{"formula": "gas-phase formation of Ta(CH3O)F4 and HF from TaF5 and CH3OH by protonolysis", "xc": "ωB97M-V//ωB97X-D3(BJ)", "remark": "this method missed its lab check on activation energies; the saddle lies below the separated products", "ΔH‡(298 K) relative to separated reactants on the singlet surface [kJ/mol]": -12.5}
{"formula": "gas-phase reaction SiH2F2 → SiF2 + H2", "xc": "optB88-vdW//PBE0-D3(BJ)", "remark": "the same calculation in ωB97M-V missed its lab check on main-group barriers", "activation enthalpy ΔH‡ at 298 K, one step [kJ/mol]": 322.9}